Formula & Space group & Case & Functional & Result \\
\hline
YMoN3 & Ama2, No. 40 & biaxially strained by -1.5% in the (010) plane & DFT-r2SCAN & longest distance from N to its first shell of neighbours 2.164 Å; strain normal to the (010) plane 1.522 % \\
GaScIn2N4 & Cm & +2% biaxial strain in the (100) plane & DFT-HSE06 & longest distance from N to its first shell of neighbours 2.449 Å; strain normal to the (100) plane -0.948 % \\
In2Al2N3Sb & Pm & +1.5% biaxial strain in the (100) plane & DFT-r2SCAN & longest distance from N to its first shell of neighbours 2.028 Å; strain normal to the (100) plane -0.971 % \\
HgCN2 & P2_1/c, No. 14 & ε_[001] = -2.4%, uniaxial & r2SCAN+rVV10 & longest distance from N to its first shell of neighbours 1.280 Å; mean transverse strain 0.580 % \\
ordered Ga0.5Al0.5N & Pmc2_1, No. 26 & biaxially strained by -1% in the (001) plane & DFT-r2SCAN & longest distance from N to its first shell of neighbours 1.961 Å; strain normal to the (001) plane 0.497 % \\
CuC2N3 & Cmcm, No. 63 & - & HSE06+D3 & longest distance from N to its first shell of neighbours 1.280 Å \\
Sc2AlN3 & Immm, No. 71 & ε_[001] = -1%, uniaxial & DFT-HSE06 & longest distance from N to its first shell of neighbours 2.233 Å; mean transverse strain 0.201 % \\
GaAl2B2N5 & Imm2 & at 8 GPa & DFT-r2SCAN & longest distance from N to its first shell of neighbours 1.909 Å; change in volume -2.915 % \\
BAl2N3 & Cc, No. 9 & biaxially strained by -2% in the (100) plane & DFT-r2SCAN & longest distance from N to its first shell of neighbours 1.909 Å; strain normal to the (100) plane 0.667 % \\
YScIn2N4 & Pmm2, No. 25 & ε_[001] = -3%, uniaxial & DFT-r2SCAN & longest distance from N to its first shell of neighbours 2.391 Å; mean transverse strain 0.724 % \\
CF5NS2 & P-1, No. 2 & at 3 GPa & r2SCAN+D3(BJ) & longest distance from N to its first shell of neighbours 1.217 Å; change in volume -15.47 % \\
ordered Sc0.25Al0.75N & Amm2, No. 38 & at 4 GPa & DFT-r2SCAN & longest distance from N to its first shell of neighbours 2.049 Å; change in volume -2.018 % \\
ordered Sc0.5In0.25Ga0.25N & Amm2, No. 38 & ε_[100] = -2.4%, uniaxial & DFT-r2SCAN & longest distance from N to its first shell of neighbours 2.165 Å; mean transverse strain 0.724 % \\
Al3NP2 & Imm2 & - & DFT-HSE06 & longest distance from N to its first shell of neighbours 2.036 Å \\
ordered Ga0.25Al0.75N & C2/m, No. 12 & biaxially strained by -2% in the (001) plane & DFT-r2SCAN & longest distance from N to its first shell of neighbours 2.097 Å; strain normal to the (001) plane 1.261 % \\
MgZr3N & Pmmm, No. 47 & ε_[100] = -1.2%, uniaxial & DFT-r2SCAN & longest distance from N to its first shell of neighbours 2.241 Å; mean transverse strain 0.217 % \\
BN & Fmm2, No. 42 & at 2 GPa & r2SCAN+rVV10 & longest distance from N to its first shell of neighbours 1.442 Å; change in volume -4.196 % \\
MoN2F4 & P-1, No. 2 & at 4 GPa & r2SCAN+rVV10 & longest distance from N to its first shell of neighbours 1.093 Å; change in volume -15.85 % \\
ordered Sc0.75In0.25N & Cmmm, No. 65 & biaxially strained by +3% in the (001) plane & DFT-r2SCAN & longest distance from N to its first shell of neighbours 2.414 Å; strain normal to the (001) plane -1.291 % \\
γ-P3N5 & - & ε_[100] = -2%, uniaxial & DFT-r2SCAN & longest distance from N to its first shell of neighbours 1.723 Å; mean transverse strain 0.164 % \\
Al3NPAs & Imm2, No. 44 & ε_[010] = +0.5%, uniaxial & DFT-r2SCAN & longest distance from N to its first shell of neighbours 2.035 Å; mean transverse strain -0.152 % \\
Sc2HfN & Immm, No. 71 & biaxially strained by -1.2% in the (001) plane & DFT-r2SCAN & longest distance from N to its first shell of neighbours 2.238 Å; strain normal to the (001) plane 0.732 % \\
ordered Sc0.5Al0.5N & Pmmn, No. 59 & ε_[100] = +3%, uniaxial & DFT-r2SCAN & longest distance from N to its first shell of neighbours 2.263 Å; mean transverse strain -0.525 % \\
Ta2Nb2AsN3 & Pmm2, No. 25 & biaxially strained by +1.6% in the (001) plane & DFT-r2SCAN & longest distance from N to its first shell of neighbours 2.317 Å; strain normal to the (001) plane -1.006 % \\